Calculated properties

At the PET-OMAD-S (machine-learned potential) level, Na3BiSe4 (I-43m) shows a longitudinal acoustic velocity (polycrystalline average) of 2.576 km s⁻¹, a speed of sound (shear waves, polycrystal) of 1.216 km s⁻¹ and a Debye temperature (elastic) of 138.6 K.
According to PET-OMAD-S (machine-learned potential), RuSi (P213) (cell parameters taken from CoSi) has a longitudinal acoustic velocity (polycrystalline average) of 8.936 km s⁻¹, a speed of sound (shear waves, polycrystal) of 4.377 km s⁻¹ and a Debye temperature (elastic) of 667.6 K.
According to MACE-MPA-0 (machine-learned potential), NbRuSi (F-43m) has a longitudinal acoustic velocity (polycrystalline average) of 7.171 km s⁻¹, a speed of sound (shear waves, polycrystal) of 3.519 km s⁻¹ and a Debye temperature (elastic) of 451.1 K.
According to PET-OMAD-S (machine-learned potential), Ga4N3P (P-43m) (cell parameters taken from Al4N3P) has a longitudinal acoustic velocity (polycrystalline average) of 7.003 km s⁻¹, a speed of sound (shear waves, polycrystal) of 3.663 km s⁻¹ and a Debye temperature (elastic) of 523.7 K.